Simulation summary

The reaction Sn(NMe2)4 → Sn(NMe2)3* + NMe2* (dissociative adsorption) on Si(100)-p(2×2), bare, with buckled dimers (1.18 nm² surface cell) was studied in RPBE//r²SCAN+rVV10 (remark: not checked against measurements), where its reactant adsorption energy (negative if bound) equals 0.28 eV, its reaction energy ΔE_r with respect to the isolated reactants equals -2.51 eV and its energy of reaction from the separated reactants to the product, minimized over the sites tried equals -2.98 eV.
The etch step (*Ge)2(*GeH)Ge(OH) + HCl(g) → (*Ge)2(*GeH)GeCl + H2O(g) (HCl replacing OH) on Ge(100)-(2×1), with one OH and one H on each dimer, and every OH on the same side of the row (at the Ge that starts bonded to O at 1.80, Ge at 2.44, Ge at 2.45 and Ge at 2.52 Å, whose 1.80 Å bond breaks, 1.28 nm² cell) was studied in HSE06-D3(BJ)//r²SCAN+rVV10 (remark: not checked against measurements; a proton is already shared or passed in the adsorbed state), where its reactant adsorption energy (negative if bound) equals -0.74 eV.
The ligand transfer F* + BCl3 → Cl* + BFCl2, which hands Cl to a top Al atom (originally bonded to 2 O and 2 F; already with 1 Cl in place of as many F) on (0001) surface of fluorinated α-Al₂O₃, 10.2 F atoms/nm² (surface unit cell of 1.37 nm²) was studied in HSE06-D3(BJ)//r²SCAN+rVV10 (remark: not checked against measurements; the starting surface has a lower form), where its adsorption energy before reaction (negative if bound) equals -0.52 eV, its energy of the separated products relative to the separated reactants equals 0.50 eV, its E(adsorbed products) − E(separated reactants) equals 0.15 eV and its product desorption energy equals 0.35 eV.
Within r²SCAN+rVV10, the reaction O-AlMeCl* + H → O-AlCl(CH2)* + H2 (hydrogen abstraction by a radical; following O-H* + AlMe2Cl → O-AlMeCl* + CH4; the grafted Al is bonded to one O and one OH of the surface) on (101)-oriented alpha-cristobalite SiO₂ with a silanol number of 4.9 OH/nm2 (all single silanols) (1.63 nm² surface cell) (remark: not checked against measurements; no other adsorption site was searched) is found to have a reactant adsorption energy (negative if bound) of -0.08 eV.